compound  space group  system  method  remark  result
Zn(CH2CH3)2 on a clean GaP(110) slab  -  coverage 0.80 per nm², intact  HSE06-D3//r²SCAN+rVV10  the same calculation in r2SCAN+rVV10 missed its lab check; at best metastable, as a reacted form is lower in r2SCAN+rVV10  adsorption energy (negative if bound) -1.27 eV
amorphous ZnSnO3  -  reaction Sn-O + H2 → Sn-H + H-O of one molecule with one Sn-O bond, at one 1.96 Å bond picked for a low transition state, with the attacked Sn bonded to 5 O, and the leaving O to 2 Zn and 1 Sn at angles of 104° and 124° to the bond  r²SCAN+rVV10  this method missed its lab check on reaction energies; a learned potential made the glass; the search is unsure in glasses with a metal; reducing the cations instead may be far more favourable; the attacked bond doesn't fully break; the energy may include a settling of the glass  free energy of reaction (each gas at 1 bar, 25 °C) 0.90 eV; free energy of reaction (each gas at 1 bar, 400 °C) 1.40 eV; free energy of reaction (each gas at 1 bar, 900 °C) 2.07 eV
gas-phase dissociation MnCp(CO)2(NCMe)⁺ → MnCp(CO)2 + MeCN⁺  -  NCMe: acetonitrile  ωB97M-V//ωB97X-D3(BJ)  not checked against measurements; the double hybrid and the other functionals disagree; a ground state's spin is unsure  dissociation energy at 0 K 6.96 eV
gallium antimonide  -  Li(Ga)  HSE  an unsure finite-size correction; spin-orbit coupling matters here, and is left out; may be too deep  transition level above valence band (-1/-2) 0.28 eV; transition level below conduction band (-1/-2) 0.60 eV
β-Si3N4(0001) slab capped with 6.0 NH2/nm² and 6.0 NH/nm²  -  etch step (*N)2(*NH)Si(OH) + H2O(g) + NH3(g) → (*N)(*NH)Si(OH)2 + *NH + NH3(g) (H2O breaking the Si-N back bond (to *N), with NH3 as the proton's relay), 1.50 nm² cell  r²SCAN+rVV10  not checked against measurements  co-adsorption energy of both molecules before reaction (negative if bound) -0.96 eV; reaction energy (from the separated reactants to the separated products) 0.88 eV; reaction energy (from the separated reactants to the separated products, at the best site found) 0.03 eV; reaction energy (from the separated reactants to the adsorbed products, before desorption) 0.58 eV
amorphous ternary oxide containing gallium and zinc in a mole ratio of 5 to 1  -  O atom (bonded to 3 Ga; 2.87 Å from the defect) at an O vacancy (charge 0; the missing O was bonded to 2 Ga and 1 Zn; nearest metals Ga at 1.6 Å, Ga at 1.6 Å, Zn at 2.3 Å, Ga at 2.9 Å and Ga at 3.2 Å)  LAK on r²SCAN geometries  such values missed their lab check; a learned potential made the glass  quadrupole coupling C_Q of ¹⁷O 5.79 MHz
monoclinic hafnia  P21/c, #14  Fe(i), net spin 3 μB at charge +3 and 4 μB at charge +2  r²SCAN  the spin is unsure; a lower electronic state was found; such barriers missed their lab check, and real ones can be far lower  Marcus capture barrier (electron capture at charge +3) 0.75 eV
indium phosphide  -  C(P)–S(P) center, in its lowest form at each charge  r²SCAN  -  relaxation volume (charge 0) -20.6 Å³; slope of the formation energy with tensile biaxial strain in the (001) plane (charge 0, minimum over orientations) 76 meV/%; slope of the formation energy with tensile biaxial strain in the (001) plane (charge 0, maximum over orientations) 82 meV/%; slope of the formation energy with tensile strain under uniaxial stress along [110] (charge 0, minimum over orientations) 34 meV/%; slope of the formation energy with tensile strain under uniaxial stress along [110] (charge 0, maximum over orientations) 42 meV/%
zinc-blende boron arsenide  -  Si(As)–H(i) center, charge 0, Cs symmetry, local vibrational mode: the highest of 9, mainly a stretch of B-H  PBEsol at r²SCAN's lattice  rough, as the stretch pulls hard on its neighbours  harmonic wavenumber (64-site cell, one k-point) 2439 cm-1
otherwise adsorbate-free AlAs(110) surface  -  reaction PHC(CH3)3* → PH* + H* + CH2C(CH3)2(g) (β-hydride elimination; the group's β H atom goes to a surface As atom that is bonded to its site) at two bonded surface atoms (Al-PHC(CH3)3 and As-H), 1.36 nm² cell  HSE06-D3(BJ)//r²SCAN+rVV10  not checked against measurements; a lower path may exist; its electronic state is in doubt  activation barrier 3.15 eV; reverse barrier (from the adsorbed products) 0.79 eV
sublimation Li2(hmds)2(C4H10O)2(s) → Li2(hmds)2(C4H10O)2(g) (C4H10O has SMILES CCOCC)  -  molecular crystal, space group P-4n2, 2 formula units per primitive cell  r²SCAN-D4//rev-vdW-DF2  the same calculation in rev-vdW-DF2 missed its lab check on differences between like compounds  sublimation enthalpy at 298 K 129.3 kJ/mol
layered hexagonal AlN co-doped with 12.5 cat% Zn and 12.5 cat% Sn, held flat  -  stress-free, one quasi-random Al36Zn6Sn6N48 cell  r²SCAN  not checked against measurements  lattice constant a 3.349 Å; lattice constant c 4.362 Å
polar orthorhombic (Pca21) ZrO2 with Eu on 6.25% of the cation sites and compensating vacancies on 1.56% of the O sites  -  stress-free, one quasi-random Zr30Eu2O63 cell, uniform polarization reversal through the tetragonal structure  r²SCAN+rVV10  4f levels left out  volume per cation site (at the transition state) 34.46 Å³; calculated band gap (at the transition state) 4.2 eV
IrAl  Pm-3m  Ti on Ir's site at the antiphase boundary on (110), with a shift of 1/2[1-11], after sliding sideways from the ideal structure  RPBE on r²SCAN geometries  not checked against measurements; the reference site may not be converged; the guest's magnetic state differs between sites  segregation energy (on the site nearest the fault plane, negative if bound) -0.791 eV
near-interface Si dangling bond backed by three Si, HfSiO4 on Si(001)  -  0.6 Å into the Si from interface 1, the upper (001) face of Si against HfSiO4, total charge +1, reaction: Si-H → bare Si + H in a nearby bond  r²SCAN + transition-state theory with a kT/h prefactor  one path at one site in one model; the same calculation in HSE06 missed its lab check  log10 of the zero-point-corrected reverse rate per second (at 125 °C) 2.6; log10 of the zero-point-corrected reverse rate per second (at 400 °C) 7.0
h-BN  P63/mmc  Si on B's site next to interstitial H, at the measured lattice, charge +1, spin 1/2, about Cs symmetry, nucleus: N with 3 B at 1.44 to 1.45 Å, 3.63 Å from the atom with the most spin, mean of 2 alike  DD-PBE0 on HSE06 geometries  this charge is never the stable one  isotropic ¹⁴N hyperfine coupling a 2.23 MHz; axial ¹⁴N hyperfine coupling b (A∥ = a + 2b) 0.50 MHz; quadrupole coupling eQVzz/h of ¹⁴N -0.05 MHz; net spin on the atom (in its Voronoi cell) 0.011 electrons